{"compound": "o-HfO2", "space_group": "Pca2_1", "system": "La_{Hf}–La_{Hf} pair, charge -1, spin 1/2, about C1 symmetry, nucleus: Hf with 7 O at 2.10 to 2.15 Å, 2.13 Å from the atom with the most spin", "method": "DD-PBE0 on HSE06 geometries", "remark": "this charge is never the stable one; the defect's images may have set the spin's place; the electron may be partly the host's own", "Voronoi atomic spin population ρ [electrons]": -0.006}